compound	symmetry	case	method	remark	volume [Å³ per atom]
SnSi2O6	No. 21	biaxially strained by +1.5% in the (001) plane	PBEsol	-	16.5
SnAl2O5	No. 63	-	rigid-ion Morse (force field)	-	10.8
PbCd2S3	Imm2	-	PBEsol	-	27.5
Al3P2As	No. 156	-	PBE	-	21.8
In2CO	No. 156	-	AM05	-	16.4
Mo3ReS8	Imm2	+1% biaxial strain in the (001) plane	PBE+D3(BJ)	-	17.5
HgK4CS	No. 160	biaxially strained by -2% in the (0001) plane	PBEsol	-	28.9
Cd4Mg2Se3Te3	No. 156	under uniaxial strain of -2.4% in the [11-20] direction	PBEsol	-	30.2
In2GaTe2Se	Immm	+3% uniaxial strain along [010]	PBEsol	-	26.7
Ga2InAs3	No. 44	at a pressure of 2 GPa	r²SCAN	-	23.9
Mn3B	No. 63	-	PBE	doubtful	9.3
BST50	No. 25	-	PBEsol	doubtful: the cell's symmetry or starting geometry may have kept it from a lower structure	12.3